Computed values

| formula | space group | method | hole conductivity effective mass (directional harmonic mean) [m_e] |
|---|---|---|---|
| Zn3BeS3Se | R3m | TASK | 0.473 |